Calculated properties

Compound  Symmetry  System  Method  d(W–W) (most elongated W–W bond, tensile strain ε = 12.5%) [angstrom]  d(W–W) (most elongated W–W bond, tensile strain ε = 13.9%) [angstrom]  d(W–W) (most elongated W–W bond, tensile strain ε = 15%) [angstrom]  d(W–W) (most elongated W–W bond, tensile strain ε = 16.2%) [angstrom]  d(W–W) (most elongated W–W bond, tensile strain ε = 17.5%) [angstrom]
W  Im3̄m, No. 229  ordered alloy formed by replacing 1 out of every 16 W atoms with P, W₁₅P cell in Pm-3m, no net charge, uniaxial-stress tension in [100], other stress components zero  r2SCAN  3.556  3.616  3.658  3.719  3.773